With r2SCAN+D3(BJ)-ATM, we obtain for CaMg₂ZnBi₂N₆ (No. 1) a ΔH_mix relative to CaMg₃Bi₂N₆ (P1) and CaZn₃Bi₂N₆ (P1) of 4.554 meV atom⁻¹.